trigonal MgZn$_{3}$Se$_{2}$Te$_{2}$ (P3m1, trigonal), at 8 GPa by HSE06 => calculated smallest direct gap 1.988 eV
rhombohedral ordered Sn$_{0.5}$Ge$_{0.5}$ (R$\bar{3}$m, rhombohedral), -2% biaxial strain in the (0001) plane by GAM => density of states within about 0.2 eV of the Fermi level 0.191 states/eV per atom, mean Fermi velocity 5.282 10⁵ m/s, energy relative to the unstrained cell 6.746 meV/atom, mean in-plane stress, positive in tension -1.668 GPa
CaScCu2Si2 (P-3m1) by r2SCAN => density 4.227 g/cm³, mean distance to the nearest neighbour 2.585 Å, lattice constant a 4.149 Å, lattice constant c 7.069 Å, mean distance from the Si site to its 3 nearest neighbours 2.398 Å
orthorhombic SnCl$_{3}$Br (Pmn2$_{1}$, orthorhombic), at 4.5 GPa by r²SCAN+D3(BJ) (remark: without LO-TO splitting) => highest zone-center phonon 402 cm-1
orthorhombic Pt$_{2}$CuAl (Pmmm, orthorhombic) by PBEsol => lowest optical phonon at the zone centre (negative if imaginary) 88.17 cm⁻¹, electron-phonon coupling constant λ 0.152, electrons' mean free path at 300 K 28.25 nm
trigonal Pt$_{3}$CuAl$_{2}$ (P3m1, trigonal) by HSE06 => lowest optical phonon at the zone centre (negative if imaginary) 33.16 cm⁻¹
monoclinic Pt$_{2}$Si$_{2}$S$_{3}$O$_{3}$ (Cm, monoclinic) by HSE06 => hole mass (harmonic mean over directions) 0.968 m_e
Cd4Hg3S6Se (R3m), at 4 GPa by Stillinger-Weber (force field) (remark: without LO-TO splitting) => highest zone-center phonon 396 cm-1
trigonal Au$_{3}$Ga$_{2}$ (P$\bar{3}$m1, trigonal) by PET-OMat-S (machine-learned potential) => formation energy -0.2 eV/atom
cubic dicopper oxide (Cu$_{2}$O) (Pn$\bar{3}$m, cubic), +1.5% uniaxial strain along [110] by MS0 => calculated smallest direct gap 0.734 eV [measured: unstrained Cu2O (Pn-3m): band gap 2.1 eV (direct)]
rhombohedral PbBrI (R$\bar{3}$m, rhombohedral), at 2 GPa by HSE06+D3 => calculated band gap 2.7 eV
monoclinic TiSnSSe$_{3}$ (Cm, monoclinic) by rVV10 => lattice constant a 6.473 Å, lattice constant b 3.735 Å, lattice constant c 12.05 Å, density 4.965 g/cm³, mean distance to the nearest neighbour 2.605 Å, mean distance from Ti to its 6 nearest neighbours 2.571 Å